DFT results

At the PET-OMAD-S (machine-learned potential) level, InCu3O2 (R-3m, rhombohedral) (+0.8% isotropic strain within the (0001) plane) shows an energy relative to the unstrained cell of 0.336 meV/atom and a mean in-plane stress, positive in tension of 0.429 GPa.
At the PET-OMat-S (machine-learned potential) level, an ultrathin sheet of Zn2NBr (ε_biax = +1% in plane) shows an energy relative to the unstrained cell of 1.954 meV/atom and a mean in-plane stress, positive in tension of 1.132 N/m.
According to MACE-MPA-0 (machine-learned potential), Hf3ZrO8 (Pmm2, orthorhombic) (+1.2% isotropic strain within the (100) plane) has an energy relative to the unstrained cell of 2.245 meV/atom and a mean in-plane stress, positive in tension of 2.556 GPa.
According to PET-OMat-S (machine-learned potential), Si2GeO6 (C222, orthorhombic) (-0.8% isotropic strain within the (001) plane) has an energy relative to the unstrained cell of 0.692 meV/atom and a mean in-plane stress, positive in tension of -0.913 GPa.
At the PBE level, LiSbTe2 (R-3m) (-3% biaxial strain in the (0001) plane, other dimensions held) shows an energy relative to the unstrained cell of 14.34 meV/atom and a mean in-plane stress, positive in tension of -2.841 GPa.
According to CHGNet 0.3.0 (machine-learned potential), Fe2Se3O9 (P63/m) (+3% uniaxial strain along [0001], other dimensions held) (remark: not the ground state) has an energy relative to the unstrained cell of 3.060 meV/atom and a uniaxial stress, positive in tension of 2.010 GPa.
At the PET-OMat-S (machine-learned potential) level, CoNi7Si3Ge (Pm, monoclinic) (-1.2% [001] uniaxial strain) shows an energy relative to the unstrained cell of 1.090 meV/atom and a uniaxial stress, positive in tension of -2.627 GPa.
According to rigid-ion Morse (force field), BaSrTi2O6 (BST50) (P4/mmm, tetragonal) ((110) plane strained biaxially by +3.6%, remaining dimensions unchanged) has an energy relative to the unstrained cell of 32.60 meV/atom and a mean in-plane stress, positive in tension of 10.56 GPa.
At the Stillinger-Weber (force field) level, Cd2ZnSeTe2 (Imm2, orthorhombic) ([010], [001] shear strain component = +6.75%) shows an energy relative to the unstrained cell of 12.23 meV/atom and a shear stress of 1.943 GPa.
At the PBE level, AuCuSn2 (C2/m, monoclinic) (-3% [001] uniaxial strain) (remark: doubtful) shows an energy relative to the unstrained cell of 8.083 meV/atom.
At the PBEsol level, GaAlNP (Cm, monoclinic) ((010) plane strained biaxially by -3%, remaining dimensions unchanged) (remark: doubtful) shows an energy relative to the unstrained cell of 23.88 meV/atom.
At the PBE level, MgZn5O6 (P31m, trigonal) (-1% isotropic strain within the (10-10) plane) shows an energy relative to the unstrained cell of 1.429 meV/atom and a mean in-plane stress, positive in tension of -1.728 GPa.
At the PBE level, In6PAs4Sb (R3) (+1% uniaxial strain along [1-100], other dimensions held) shows an energy relative to the unstrained cell of 0.596 meV/atom and a uniaxial stress, positive in tension of 0.787 GPa.
At the Stillinger-Weber (force field) level, Zn2SSe (P3m1) (-3.6% biaxial strain in the (0001) plane) shows an energy relative to the unstrained cell of 29.01 meV/atom and a mean in-plane stress, positive in tension of -6.973 GPa.
According to PBEsol, BaCa3O4 (C2/m, monoclinic) (-1.5% isotropic strain within the (010) plane) has an energy relative to the unstrained cell of 4.271 meV/atom and a mean in-plane stress, positive in tension of -2.924 GPa.
According to PET-OMAD-S (machine-learned potential), wurtzite InAs (P63mc) (-3% biaxial strain in the (0001) plane) has an energy relative to the unstrained cell of 18.40 meV/atom and a mean in-plane stress, positive in tension of -3.660 GPa.
According to PET-MAD-S 1.6+D3(BJ) (machine-learned potential), Mg2CdZn2Te5 (Imm2, orthorhombic) (-0.75% isotropic strain within the (010) plane) has an energy relative to the unstrained cell of 0.886 meV/atom and a mean in-plane stress, positive in tension of -0.592 GPa.
According to PBE, chalcopyrite silver aluminum diselenide (-3% isotropic strain within the (110) plane) has an energy relative to the unstrained cell of 11.96 meV/atom and a mean in-plane stress, positive in tension of -2.490 GPa.
According to PET-OMat-S (machine-learned potential), GeSiO4 (I-4) (-2.4% biaxial strain in the (110) plane) has an energy relative to the unstrained cell of 4.338 meV/atom and a mean in-plane stress, positive in tension of -1.796 GPa.
At the PET-OMat-S (machine-learned potential) level, HfNb4C2N3 (R3m, rhombohedral) (+0.8% isotropic strain within the (0001) plane) shows an energy relative to the unstrained cell of 1.569 meV/atom and a mean in-plane stress, positive in tension of 2.856 GPa.
According to SevenNet-0 (machine-learned potential), Li2NbBiO6 (R3) (-3% biaxial strain in the (0001) plane) has an energy relative to the unstrained cell of 14.28 meV/atom and a mean in-plane stress, positive in tension of -6.324 GPa.
According to EAM (force field), FeCo2Ni4Au (Pmm2, orthorhombic) (-1% isotropic strain within the (100) plane) has an energy relative to the unstrained cell of 1.175 meV/atom and a mean in-plane stress, positive in tension of -1.668 GPa.
According to PET-OMAD-S (machine-learned potential), Ge11Si (Cm, monoclinic) (-1% isotropic strain within the (010) plane) has an energy relative to the unstrained cell of 1.996 meV/atom and a mean in-plane stress, positive in tension of -1.437 GPa.
According to PET-MAD-S 1.6 (machine-learned potential), rhombohedral barium titanium oxide (R3m, rhombohedral) ([0001] axis strained by -1.5%, remaining dimensions unchanged) has an energy relative to the unstrained cell of 2.209 meV/atom and a uniaxial stress, positive in tension of -3.707 GPa.